First-principles data

With r²SCAN, we obtain for an In atom (bonded to 5 O; to 6 O without the defect; 3.30 Å from the defect) at interstitial H (charge -1; as a hydroxyl; nearest metals Ga at 2.5 Å, In at 2.7 Å, In at 2.9 Å, In at 2.9 Å and Zn at 3.0 Å) in amorphous-phase InGaZnO4 (remark: such values missed their lab check, which had only other elements; a learned potential made the glass; it may ionize in a larger cell; metals trap two of the electrons, and in HSE06 such forms are almost never as stable as charge +1; includes a lasting rearrangement of the glass) a ¹¹⁵In quadrupole coupling C_Q (eQV_zz/h) of -81 MHz and an asymmetry parameter of the nuclear quadrupole interaction of 0.26.
Calculations on an In atom (bonded to 6 O; 2.98 Å from the defect) at interstitial H (charge -1; as H on metal; nearest metals Zn at 1.6 Å, In at 2.1 Å, In at 2.9 Å, In at 3.0 Å and In at 3.1 Å) in amorphous In-Ga-Zn-O (In:Ga:Zn = 4:2:3) with r²SCAN (remark: such values missed their lab check, which had only other elements; a learned potential made the glass; usually not the lowest form at this charge) yield a ¹¹⁵In quadrupole coupling C_Q (eQV_zz/h) of 158 MHz and an asymmetry parameter of the nuclear quadrupole interaction of 0.40.